Simulation summary

Sr₄Zn₃Ga in #25 by PET-MAD-S 1.6 (machine-learned potential) -> volume 31.1 Å³/atom